First-principles data

DFT (PBEsol) run on InGaN2 (R3m) (remark: without LO-TO splitting) finished: highest optical phonon frequency at Γ = 647 cm-1
DFT (PBE) run on Ga₃N₂As (P3m1) finished: volume per atom = 16 A^3/atom
PET-MAD-S 1.6 (machine-learned potential) run on Mg₂Zn (Fm3̄m) finished: volume per atom = 22 A^3/atom
DFT (PBEsol) run on SnGeSe4 (I-4) finished: calculated minimum direct band gap = 1.142 eV